Simulation summary

MnSe (R-3m) (+1.5% biaxial strain in the (0001) plane) was studied in AM05+U, where its net magnetization equals 0.0 Bohr magnetons per atom.

Within DFT (PBE), Ga3P2As (I-4m2, #119) (on the lattice of In3P2As) is found to have a bulk modulus of 18 GPa.

wurtzite SiGe (P63mc) was studied in r2SCAN meta-GGA, where its relative energy E_rel (reference: Pmma structure) equals 20.92 meV/atom.

Experiment gives unstrained SiC (cubic, F-43m) a smallest direct gap of 6.0 eV (300 K). Within DFT (PBEsol), 21R-SiC (-1% uniaxial strain along [0001]) is found to have a theoretical smallest valence-to-conduction band gap at the same k-point of 2.827 eV.

Within PBE+D4, AlB2-type MgB2 (P6/mmm, #191) (+4.5% uniaxial strain along [1-100]) is found to have a Fermi-level density of states of 0.228 states/eV per atom, an average v_F of 8.558 10⁵ m/s, a strain energy of 23.67 meV/atom and a uniaxial normal stress (compression negative) of 17.64 GPa.

Within PBE+rVV10L, ZrTaBa2O6 (P4/mmm, #123) (at 5 GPa) is found to have a density of electronic states g(E) within roughly 0.2 eV on either side of the Fermi level of 0.187 states/eV per atom.

Ni2Co2Fe3 (Cm, #8) (+1.5% biaxial strain in the (010) plane) was studied in EAM (force field), where its strain energy equals 4.616 meV/atom and its average in-plane stress (tensile positive) equals 4.188 GPa.

Na2AgSbO4 (P-6m2) was studied in revPBE, where its density of electronic states g(E) within roughly 0.2 eV on either side of the Fermi level equals 0.253 states/eV per atom.